Computed values

Q: What does HSE06 on r2SCAN geometries give for an O atom (bonded to 1 Ga and 3 Zn; 2.88 Å from the defect) at an O vacancy with one H 3.2 Å away (charge -1; as H on metal; the missing O was bonded to 1 In, 1 Ga and 2 Zn; the metals nearest to the vacant site are Ga at 1.5 Å, In at 1.9 Å, Zn at 2.2 Å, In at 3.0 Å and In at 3.6 Å) in amorphous In-Ga-Zn-O (In:Ga:Zn = 2:1:2) (remark: such values missed their lab check; a learned potential made the glass; metals trap two of the electrons, and in HSE06 such forms are almost never as stable as charge +1)?
A: The quadrupole coupling C_Q of ¹⁷O is -2.91 MHz.

Q: What does LAK on r2SCAN geometries give for an O atom (bonded to 2 In and 1 Zn; 3.37 Å from the defect) at interstitial H (charge -1; as a hydroxyl; nearest metals In at 2.4 Å, In at 2.5 Å, Zn at 2.6 Å, In at 2.7 Å and In at 2.8 Å) in indium zinc oxide (amorphous, 2 In per 1 Zn) (remark: such values missed their lab check; a learned potential made the glass; it may ionize in a larger cell; metals trap two of the electrons, and in HSE06 such forms are almost never as stable as charge +1; includes a lasting rearrangement of the glass)?
A: The quadrupole coupling C_Q of ¹⁷O is 3.15 MHz.

Task: estimate the LAK on r2SCAN geometries result for an O atom (bonded to 1 Ga and 3 Zn; 3.20 Å from the defect) at an O vacancy (charge 0; the missing O was bonded to 1 Ga and 3 Zn; nearest metals Zn at 1.4 Å, Ga at 1.7 Å, Zn at 1.9 Å, Zn at 2.4 Å and Zn at 3.4 Å) in gallium zinc oxide (amorphous, 1 Ga per 2 Zn) (remark: such values missed their lab check; a learned potential made the glass).
Answer: quadrupole coupling C_Q of ¹⁷O -3.48 MHz

Task: estimate the r²SCAN result for an O atom (bonded to 4 Zn; 2.61 Å from the defect) at an O vacancy with one H 4.0 Å away (charge -1; as H on metal; the missing O was bonded to 2 In and 1 Ga; the metals nearest to the vacant site are Zn at 1.7 Å, In at 2.0 Å, In at 2.5 Å, Zn at 3.0 Å and Ga at 3.5 Å) in InGaZnO4 (amorphous, quench rate = 270 K/ps) (remark: such values missed their lab check; a learned potential made the glass; it may ionize in a larger cell; metals trap two of the electrons, and in HSE06 such forms are almost never as stable as charge +1).
Answer: quadrupole coupling C_Q of ¹⁷O -2.78 MHz and field-gradient asymmetry η 0.46

Q: What does r²SCAN give for an O atom (bonded to 3 Ga; 3.99 Å from the defect) at interstitial H (charge -1; as H on metal; nearest metals Zn at 1.7 Å, Zn at 1.7 Å, Ga at 2.5 Å, Ga at 3.1 Å and Ga at 3.3 Å) in gallium zinc oxide (amorphous, 2 Ga per 1 Zn) (remark: such values missed their lab check; a learned potential made the glass; usually not the lowest form at this charge; includes a lasting rearrangement of the glass)?
A: The quadrupole coupling C_Q of ¹⁷O is 5.20 MHz and the field-gradient asymmetry η is 0.76.

Q: What does r²SCAN give for an O atom (bonded to 2 In and 1 Ga; 2.69 Å from the defect) at interstitial H (charge -1; as H on metal; nearest metals Ga at 1.6 Å, In at 2.1 Å, Ga at 3.0 Å, Ga at 3.1 Å and Ga at 3.4 Å) in indium gallium oxide (amorphous, 2 In per 1 Ga) (remark: such values missed their lab check; a learned potential made the glass; usually not the lowest form at this charge)?
A: The quadrupole coupling C_Q of ¹⁷O is 4.59 MHz and the field-gradient asymmetry η is 0.14.

Task: estimate the LAK on r2SCAN geometries result for an O atom (bonded to 2 In and 1 Ga; to 3 In and 1 Ga without the defect; 2.79 Å from the defect) at an O vacancy holding two H (charge 0; as two H on metals; the missing O was bonded to 2 In and 2 Ga; nearest metals Ga at 1.8 Å, In at 2.3 Å, Ga at 2.5 Å, In at 2.6 Å and Ga at 3.5 Å) in amorphous In-Ga oxide (In:Ga = 3:1) (remark: such values missed their lab check; a learned potential made the glass).
Answer: quadrupole coupling C_Q of ¹⁷O 4.64 MHz

Task: estimate the r2SCAN with semicore states result for an O atom (bonded to 3 Ga at 1.85 to 1.99 Å) in indium gallium oxide (amorphous, 1 In per 5 Ga) (defect-free, quenched sample 5) (remark: such values missed their lab check; a learned potential made the glass).
Answer: quadrupole coupling C_Q of ¹⁷O 5.58 MHz

Task: estimate the LAK on r2SCAN geometries result for an O atom (bonded to 4 In; 2.71 Å from the defect) at two interstitial H from a split H2 (charge 0; as one H on metal and a hydroxyl; the metals nearest to either H are In at 1.8 Å, In at 2.6 Å, In at 2.6 Å, In at 2.6 Å and In at 2.7 Å) in amorphous In-Ga-Zn-O (In:Ga:Zn = 4:1:1) (remark: such values missed their lab check; a learned potential made the glass).
Answer: quadrupole coupling C_Q of ¹⁷O 1.57 MHz

Task: estimate the LAK on r2SCAN geometries result for an O atom (bonded to 4 Zn; 3.81 Å from the defect) at an O vacancy with one H 2.3 Å away (charge -1; as H on metal; the missing O was bonded to 2 Ga and 1 Zn; the metals nearest to the vacant site are Ga at 1.6 Å, Ga at 1.8 Å, Zn at 2.5 Å, Zn at 2.9 Å and Zn at 3.3 Å) in gallium zinc oxide (amorphous, 1 Ga per 5 Zn) (remark: such values missed their lab check; a learned potential made the glass; metals trap two of the electrons, and in HSE06 such forms are almost never as stable as charge +1).
Answer: quadrupole coupling C_Q of ¹⁷O -1.68 MHz

Q: What does r²SCAN give for an O atom (bonded to 1 In and 2 Ga; 3.30 Å from the defect) at an O vacancy holding one H (charge +1; as H on metal; the missing O was bonded to 1 In and 2 Ga; nearest metals Ga at 1.7 Å, In at 2.7 Å, Ga at 2.9 Å, Ga at 3.0 Å and Zn at 3.1 Å) in amorphous In-Ga-Zn-O (In:Ga:Zn = 1:2:1) (remark: such values missed their lab check; a learned potential made the glass)?
A: The quadrupole coupling C_Q of ¹⁷O is 4.40 MHz and the field-gradient asymmetry η is 0.45.

Q: What does r2SCAN with semicore states give for an O atom (bonded to 4 In at 2.06 to 2.33 Å) in a-In2O3 (defect-free, quenched sample 6) (remark: such values missed their lab check; a learned potential made the glass)?
A: The quadrupole coupling C_Q of ¹⁷O is -2.41 MHz.